Calculated properties

With rev-vdW-DF2, we obtain for ReWS$_2$Se$_2$ (No. 6) (remark: doubtful: it includes the strain energy of another functional's geometry) an energy of mixing from WSSe and ReSSe in the R3m structure of -3.531 meV/atom.